DFT results

Calculations on Ti2SiGe3 in C2 with r2SCAN yield a formation energy per atom of -0.41 eV/atom.

With PET-OMat-S (machine-learned potential), we obtain for YNbN2 in P63/mmc a formation energy per atom of -1.49 eV/atom.

With PET-OMAD-S (machine-learned potential), we obtain for La2SbAs in R-3m a formation energy per atom of -1.23 eV/atom.

With SevenNet-0 (machine-learned potential), we obtain for RbKAu2C4 in P-4m2 a formation energy per atom of 0.12 eV/atom.